{"compound": "ScTeSe", "space_group": "C2/m", "method": "DFT (r2SCAN)", "V/N [A^3/atom]": 26.3}
{"compound": "Ca4Gd4Ti4Ta3NbO28", "space_group": "P2/m", "system": "(112) surface", "method": "DFT (r2SCAN)", "γ_surf [J m⁻²]": 1.43}